Simulation summary

crystal, case, theory, remark, result
"Si(100)-(2×1), with one H on each dimer atom", "etch step (*Si)SiCl3 + HCl(g) → *SiH + SiCl4(g) (HCl breaking the last Si-Si back bond; once the site has reacted with 2 HCl), 1.18 nm² cell", rev-vdW-DF2//r²SCAN+rVV10, r2SCAN+rVV10 missed its lab check on barriers; a lower path may exist; other bonds change too, "E(TS) − E(adsorbed state) 2.07 eV; relative energy of the transition state, with the separated reactants as zero 1.90 eV; reverse activation barrier relative to the adsorbed products 1.56 eV"
amorphous SiO2 with 4.1 F per nm², "ligand transfer F* + SiCl4 → Cl* + SiFCl3, which hands Cl to a top Si atom (originally bonded to 3 O and 1 F), 1.45 nm² cell", r²SCAN+rVV10, this method missed its lab check on barriers; one patch of a glass that a learned potential made, "E(TS) − E(adsorbed state) 2.13 eV; relative energy of the transition state, with the separated reactants as zero 1.60 eV; reverse activation barrier relative to the adsorbed products 1.74 eV; overall barrier including desorption (largest rise from any state to a later one) 2.13 eV"
"Si0.5Ge0.5(100)-p(2×2) (bare surface, buckled dimers)", "reaction Si2H6 → SiH2(SiH3)* + H*, 1.22 nm² cell", HSE06-D3(BJ)//r²SCAN+rVV10, r2SCAN+rVV10 missed its lab check on barriers; a lower path may exist; one random arrangement of the alloy, "surface reaction barrier starting from the adsorbed state 0.32 eV; transition-state level, with the zero of energy at the separated reactants -0.50 eV"